Calculated properties

Task: estimate the AFQMC result for MgCN$_2$ (space group No. 166).
Answer: cohesive energy E$_c$ 5.391 eV per atom

Task: estimate the DFT-HSE06 result for a bismuth-on-arsenic substitution (Bi$_\text{As}$) in Ag$_3$AsS$_4$ (space group No. 31) (12.5% Bi-doped).
Answer: unit-cell edge length a 7.963 angstrom, unit cell dimension b 7.021 angstrom, c-axis lattice parameter 6.680 angstrom, average distance from the dopant site to its 4 nearest neighbors 2.460 angstrom and relative variation of the volume per atom 1.222 %